Calculated properties

## rubidium osmium oxide (Rb5OsO6) in C2/m, #12
r2SCAN meta-GGA results
electric field gradient (EFG) V_zz at osmium nuclei: 19.8 ×10²¹ V/m²
(V_xx − V_yy)/V_zz at the Os site: 0.09
size of the Os NMR quadrupolar coupling C_Q: 411 MHz
highest NQR transition frequency for Os: 206 MHz

## Hf-Pt-Sn compound HfPt12Sn3 in P4/mmm, #123
r2SCAN meta-GGA results
electric field gradient (EFG) V_zz at hafnium nuclei: -0.81 ×10²¹ V/m²
size of the Hf NMR quadrupolar coupling C_Q: 65.7 MHz
highest NQR transition frequency for Hf: 14.1 MHz

## Sc-Pd-Pt-Zn compound Sc2PdPt2Zn in Ibam, #72
r2SCAN meta-GGA results
electric field gradient (EFG) V_zz at platinum nuclei: -10.9 ×10²¹ V/m²
(V_xx − V_yy)/V_zz at the Pt site: 0.66

## Ni-Ir-Zn compound Ni8Ir2Zn in C2/m, #12
r2SCAN meta-GGA results
electric field gradient (EFG) V_zz at iridium nuclei: 2.66 ×10²¹ V/m²
(V_xx − V_yy)/V_zz at the Ir site: 0.72
size of the Ir NMR quadrupolar coupling C_Q: 52.5 MHz
highest NQR transition frequency for Ir: 28.4 MHz

## Ni-Rh-Ir-Ga compound NiRh4IrGa2 in P4/mmm, #123
r2SCAN meta-GGA results
electric field gradient (EFG) V_zz at iridium nuclei: -7.56 ×10²¹ V/m²
(V_xx − V_yy)/V_zz at the Ir site: 0.00
size of the Ir NMR quadrupolar coupling C_Q: 149 MHz
highest NQR transition frequency for Ir: 74.6 MHz

## calcium yttrium iridium oxide (CaYIrO6) in P-31c, #163
r2SCAN meta-GGA results
electric field gradient (EFG) V_zz at iridium nuclei: 12.2 ×10²¹ V/m²
(V_xx − V_yy)/V_zz at the Ir site: 0.00
size of the Ir NMR quadrupolar coupling C_Q: 241 MHz
highest NQR transition frequency for Ir: 121 MHz

## gold aluminum selenide (AuAlSe2) in Ibam, #72
r2SCAN+rVV10 results
electric field gradient (EFG) V_zz at gold nuclei: -39.2 ×10²¹ V/m²
(V_xx − V_yy)/V_zz at the Au site: 0.27
size of the Au NMR quadrupolar coupling C_Q: 518 MHz
highest NQR transition frequency for Au: 262 MHz

## W-Ir-Pt compound WIr2Pt in Ama2, #40
r2SCAN meta-GGA results
electric field gradient (EFG) V_zz at platinum nuclei: 2.76 ×10²¹ V/m²
(V_xx − V_yy)/V_zz at the Pt site: 0.16

## CuHg2TeO6 in C2/m
r2SCAN+U results
electric field gradient (EFG) V_zz at mercury nuclei: -22.8 ×10²¹ V/m²
(V_xx − V_yy)/V_zz at the Hg site: 0.37

## sodium osmium nitride (Na3OsN2) in P21/c, #14
r2SCAN meta-GGA results
electric field gradient (EFG) V_zz at osmium nuclei: 14.1 ×10²¹ V/m²
(V_xx − V_yy)/V_zz at the Os site: 0.84
size of the Os NMR quadrupolar coupling C_Q: 294 MHz
highest NQR transition frequency for Os: 163 MHz

## Ba-Au-Sn-Bi compound BaAu2SnBi in P21/m, #11
r2SCAN+rVV10 results
electric field gradient (EFG) V_zz at tin nuclei: -1.19 ×10²¹ V/m²

## lanthanum palladium gold boride (La2Pd6AuB) in C2/m, #12
r2SCAN meta-GGA results
electric field gradient (EFG) V_zz at lanthanum nuclei: 3.68 ×10²¹ V/m²
(V_xx − V_yy)/V_zz at the La site: 0.49
size of the La NMR quadrupolar coupling C_Q: 18.4 MHz
highest NQR transition frequency for La: 3.83 MHz
electric field gradient (EFG) V_zz at gold nuclei: -39.7 ×10²¹ V/m²
(V_xx − V_yy)/V_zz at the Au site: 0.16